- Ga3 In3 Se4 Te2 (space group Cm, monoclinic), nanosheet, N = 2 layers: PBE+D3(BJ) mean distance to the nearest neighbour 2.568 Å, height between the outermost atoms 13.65 Å, mean spacing of the layers 8.270 Å